Calculated properties

Calculations on a two-dimensional (2D) nanosheet of SnAs<sub>2</sub>Se<sub>4</sub> with PBEsol (remark: doubtful: it includes the strain energy of another functional's geometry) yield an enthalpy of formation of -0.2 eV per atom. Calculations on Co2SiO4 in Fd-3m with LDA yield a net spin moment of 0.9 Bohr magnetons per atom. Calculations on Pb<sub>3</sub>ZrTi<sub>2</sub>O<sub>9</sub> in Pmm2, no. 25 (+2% biaxial strain in the (100) plane) with PBEsol yield a volume of 14 Å^3/atom. With r²SCAN+SOC, we obtain for ThCu<sub>2</sub>Si<sub>2</sub> in P4/nmm, no. 129 a DOS within ~0.2 eV of E<sub>F</sub> of 0.247 states/eV per atom. With WC, we obtain for CuAl3 in P4/mmm a DOS within ~0.2 eV of E<sub>F</sub> of 0.298 states/eV per atom and a Fermi velocity averaged over the Fermi surface of 11.08 10⁵ m/s. With GFN1-xTB (tight binding), we obtain for W<sub>3</sub>MoS<sub>2</sub>Se<sub>6</sub> in P3m1, no. 156 (+0.8% biaxial strain in the (0001) plane) a volume of 19 Å^3/atom. With PBEsol, we obtain for ScInN2 in P4/mmm (-3% uniaxial strain along [110]) a theoretical minimum direct band gap of 0.951 eV. With revPBE, we obtain for a sheet of YInTe2Cl2 (remark: doubtful) a VBM depth below vacuum of 5.7 eV. Calculations on ScBiFe2O6 in C2/m with MACE-MPA-0 (machine-learned potential) yield a bulk modulus K of 140 GPa. Calculations on Ga<sub>3</sub>AlIn<sub>2</sub>N<sub>6</sub> in P31m, no. 157 (+3% uniaxial strain along [1-100]) with PW91 yield an electron effective mass m* of 0.14 m_e. Calculations on GaAl<sub>3</sub>P<sub>2</sub>As<sub>2</sub> in Pm, no. 6 with PBEsol yield a lattice parameter a of 6.817 Å, a length of lattice vector b of 3.938 Å, a cell parameter along the c axis of 6.820 Å, a ρ of 3.486 g/cm³, an average nearest-neighbor distance ⟨d<sub>NN</sub>⟩ of 2.390 Å and a conventional unit cell angle β of 109.4 degrees. With MACE-MPA-0 (machine-learned potential), we obtain for BaPbSn<sub>2</sub>O<sub>6</sub> in Pmm2, no. 25 a shear modulus (VRH average) of 73.34 GPa, a Young's modulus (Voigt–Reuss–Hill average) of 182.5 GPa, a Voigt-Reuss-Hill Poisson ratio ν<sub>VRH</sub> of 0.244, a polycrystalline longitudinal sound velocity of 5.290 km/s, a transverse sound velocity v<sub>t</sub> of the polycrystalline aggregate of 3.077 km/s and a Debye temperature from elastic constants of 416.5 K.